Simulation summary

| Compound | Space group | Functional | Result | experiment |
|---|---|---|---|---|
| alpha-quartz germanium dioxide | - | DFT (LDA) | calculated Eg (direct) 3.154 eV | band gap = 6.6 eV (hexagonal, quartz type) |
| Zn3Hg3S3TeSe2 | P31m | DFT-PBEsol | density ρ 6.595 g/cm³; avg. NN distance rNN 2.425 Å; cell length a 7.130 Å; unit-cell parameter c 6.746 Å; average distance from the Zn site to its 4 nearest neighbors 2.467 Å | - |
| Zn2CdS3 | P3m1 | Stillinger-Weber (force field) | bulk elastic modulus 82 GPa | - |
| WSn2SiO8 | R3m | WC | average volume per atom 27.3 Å^3/atom | - |